Calculations on the (010) surface of Bi3NbO7 in C2221 (ending in O (out of 4 O) over 2 Bi, 3 O (out of 4 O) and 2 O) with r2SCAN yield a calculated forbidden gap width at the crystal surface of 2.16 eV.

Calculations on the (001) face of double perovskite NiO6Sr2Te in C2/m (top layer a half layer of Ni, then O) with r2SCAN+U yield a calculated forbidden gap width at the crystal surface of 2.58 eV.